SevenNet-0 (machine-learned potential) run on YbNi₂Ge₂ (I4/mmm, tetragonal), uniaxial [001] strain of +1.5% finished: volume = 16.3 Å³/atom
PBEsol run on AgAuAl (Cmmm, orthorhombic) finished: volume = 16.0 Å³/atom
MACE-MPA-0 (machine-learned potential) run on NaPbCoH₆ (Cm, monoclinic) (remark: doubtful: it relaxed to a cell whose proportions differ from the given one's by over 8%) finished: volume = 12.6 Å³/atom
BEEF-vdW run on Sn₂Zr₂O (P4/mmm, tetragonal) finished: volume = 20.4 Å³/atom